Calculated properties

crystal; system; theory; remark; result
Ir thermal ALD (CpIr(CH2CHCHCH2)/purge/HCOOH/purge) on Ir(211); doses: 10 Pa for 2 s then 100 Pa for 10 s, with 5 s purges; a mean-field microkinetic model on RPBE//rev-vdW-DF2 (worse than guessing on published processes); "this model missed its lab check; every site acts as a step edge in the model; the precursor already loosens a ligand as it lands; the model has no sink for the precursor's carbon, so any that stays limits growth; no growth of Ir, with solid C favoured; that may be false, as this functional puts deposition too far uphill; not yet steady; a gap in growth may be false, as a full layer can jam in the model"; net Ir growth per cycle (200 °C) 0.012 atoms/nm²
thermal ALD of IrSi on Si-terminated IrSi(011) (axes b < a < c) from Ir(acac)(CO)2, then SiCl4, then H2; doses: 10 Pa for 2 s then 100 Pa for 10 s then 100 Pa for 10 s, with 5 s purges, acac: acetylacetonate; a mean-field microkinetic model on r2SCAN+rVV10//rev-vdW-DF2 (worse than guessing on published processes); "this model missed its lab check; growth from the precursor alone may be false; the precursor already loosens a ligand as it lands; the model has no sink for the precursor's carbon, so any that stays limits growth; saturation is unsure, as dense layers rebuild the surface; no growth of IrSi, with solid SiO2 favoured; that may be false, as this functional puts deposition too far uphill"; "net Ir growth per cycle (100 °C) 0.00 atoms/nm²; net Si growth per cycle (100 °C) 0.00 atoms/nm²"